crystal  system  method  remark  result
a-InGaZnO4 terminated by OH at an areal density of 6.9 nm⁻²  band of the Mo-O stretch of O bonded to Ga and Mo (mixed with the Ga-O stretch of O bonded to Ga and Mo; bend of OH bonded to two Zn; one mode per cell) at the reacting site before the step O-H* + O-MoO2Cl* → (O)2MoO2* + HCl (earlier: MoO2Cl2 binds at O-H and loses Cl as HCl), simulation cell of 1.2 nm²  DFT (PBEsol)  not checked against measurements; one small patch, and a learned potential made the glass; rough, from few k-points  infrared intensity per cell, sum of the two in-plane polarizations 770 km/mol
otherwise H-covered Si(001)-2×1  band of the Si-C stretch of CH3 bonded to Si (one mode per cell) at the reacting site after the step SiH3CH3(g) → SiH3* + CH3* (at the two atoms of one dimer (bare Si and bare Si)), 2.4 nm² cell  DFT (PBEsol)  not checked against measurements; the product may have lower forms; rough, from few k-points  infrared intensity per cell, sum of the two in-plane polarizations 4.0 km/mol
α-cristobalite SiO2(101) with 4.9 single silanols per nm²  band of the free N-H stretch of hydrogen-bonded NH2 bonded to Mo (one mode per cell) at the reacting site after the step O-MoOCl3* + NH3 → O-MoOCl2(NH2)* + HCl (earlier: MoOCl4 binds at O-H and loses Cl as HCl), 1.6 nm² cell  r²SCAN+rVV10  not checked against measurements; the product may have lower forms  IR intensity per cell with the field normal to the surface 24 km/mol
α-Al2O3(1-102) (hydroxylated, terminal OH: 4.1 nm⁻², bridging OH: 4.1 nm⁻²)  band of the O-H stretch of hydrogen-bonded OH bonded to three Al (3 modes per cell) at the reacting site before the step O-H* + SiMe3(NMe2) → O-SiMe3* + HNMe2, simulation cell of 1.2 nm²  DFT (PBEsol)  not checked against measurements  IR intensity per cell with the field normal to the surface 530 km/mol
(0001) face of beta-Si3N4 carrying 6.0 NH2 sites and 6.0 NH sites per nm²  band of the rock of CH2 bonded to C and Si (mixed with the rock of CH3 bonded to C; one mode per cell) at the reacting site after the step N-H* + Si(nPr)Cl3 → N-Si(nPr)Cl2* + HCl, simulation cell of 1.5 nm²  r²SCAN+rVV10  not checked against measurements; the product may have lower forms  IR intensity per cell with the field normal to the surface 0.1 km/mol
hydroxylated m-HfO2(-111) (2.3 terminal OH and 2.3 μ-OH per nm²)  band of the torsion of OH bonded to Hf (mixed with the motion of the slab's own bonds; one mode per cell) at the reacting site before the step O-H* + RuCp2 → O-Ru(C5H5)* + CpH, simulation cell of 1.3 nm²  rev-vdW-DF2  not checked against measurements; less sure, as it couples to atoms that were held  IR intensity per cell with the field normal to the surface 19 km/mol